PET-MAD corrected by r2SCAN, by classical dynamics run on rhombohedral Mg₈PbSi₇F₄₈ (space group R3̄), temperature: 1200 finished: mean CLTE, 300 K to 1200 K (MD, DFT-corrected potential) = 27.9 ×10⁻⁶ K⁻¹